First-principles data

Al$_4$In$_2$As$_5$Sb (P3m1) was studied in MACE-MPA-0+D3(BJ) (machine-learned potential), where its V/N equals 25.5 Å³/atom. CrCsAs$_2$S$_7$ (C2) was studied in HSE06 (remark: not the ground state), where its V/N equals 28.8 Å³/atom. Zn$_4$PbS$_3$Se$_2$ (I$\bar{4}$m2) was studied in PBEsol, where its V/N equals 22.9 Å³/atom. Cr5Ir (P4/mmm) was studied in MACE-MPA-0 (machine-learned potential), where its V/N equals 12.4 Å³/atom.